First-principles data

tetragonal Mo₂Mn₅ (I4/mmm, no. 139) was studied in DFT-PBEsol (remark: doubtful), where its average volume per atom equals 12.3 Å³ per atom.